{"compound": "Y2NbO5", "space_group": "P212121", "method": "r2SCAN", "heat of formation [eV per atom]": -3.44}
{"compound": "Fe4GeSi4", "space_group": "P4mm", "method": "r2SCAN", "density [g/cm3]": 6.77, "energy above the lowest-energy combination of other phases [meV per atom]": 65, "cohesive energy [eV per atom]": 4.76, "electronic density of states at the Fermi level N(E_F) [per eV per atom]": 0.16}
{"compound": "chromium vanadium fluoride (CrVF8)", "space_group": "P-1, #2", "method": "r²SCAN+U+rVV10", "density [g/cm3]": 3.22, "energy above the lowest-energy combination of other phases [meV per atom]": 8}
{"compound": "L12 Ni3Ge", "space_group": "Pm-3m", "method": "PBEsol+DMFT at 600 K with a fixed double counting, paramagnetic", "DMFT spectral gap in the paramagnetic state [eV]": 0.0, "effective mass enhancement from dynamical mean-field theory": 1.57, "DMFT-calculated electronic heat capacity coefficient per f.u. [mJ/(mol K²)]": 7.9, "largest equal-time local moment along one axis in DMFT [μ_B]": 1.00, "maximum persistent local magnetic moment along one axis in the paramagnetic state (DMFT) [μ_B]": 0.09}